Simulation summary

compound & space group & system & measured & method & remark & result \\
\hline
Si3C2Ge & Pmn21 & (100) surface, 6.2 Å film & - & GGA-PBEsol & - & surface energy 1.8 J/m^2 \\
MnCo3Se4 & P-43m & manganese-site copper, 1/4 substitution & - & r²SCAN & doubtful & density of states within about 0.4 eV of the Fermi energy 0.600 states/eV per atom; spin polarisation near the Fermi level 32.82 %; total spin magnetic moment of the cell 6.445 μB; highest spin moment of any atom 2.386 μB \\
PdNi4Cu4(001) & I4/mmm & 7.1 Å thick layer & - & HSEsol & - & magnetic moment per atom 0.4 μB per atom \\
MgY3Pd4 & P4/mmm & - & - & HSE & - & density of states within about 0.4 eV of the Fermi energy 0.428 states/eV per atom \\
ZnAs2 & P43212 & - & ZnAs2 (P21/c): band gap = 0.9 eV (298 K) & r²SCAN & - & computed VBM–CBM gap 1.3 eV \\
MgTi2Ir2Co2Al & P-4m2 & Zn substituting for Al, 1 in 4 & - & r2SCAN+rVV10 & doubtful: it includes the strain energy of another functional's geometry & substitutional energy 1.4 eV \\
ZrCuGeAs & P4/nmm & copper-site nickel, 1/8 substitution & - & r²SCAN & - & substitutional energy -0.4 eV \\
Mn2Ti3O8 & C2/m & - & - & r²SCAN & not the ground state & hole conductivity effective mass (directional harmonic mean) 2.492 m_e; highest spin moment of any atom 4.504 μB \\
FrInO2 & I-42d & (110) surface, 11.2 Å film & - & GGA-PBEsol & - & EA 3.2 eV \\
SnGe5Si8 & R3m & neutral germanium-site vacancy (site 3 of 5), vs. pure elements, 42 atoms/cell & - & r²SCAN & doubtful: a label or description may not fit the structure that was computed & defect formation enthalpy ΔHf 1.4 eV \\
RbKSe5 & Cm & - & - & HLE16 & - & conduction-band effective mass 0.94 m_e \\
Ga3P2As(010) & Cc & 5.8 Å thick layer & - & LDA & - & EA 5.1 eV \\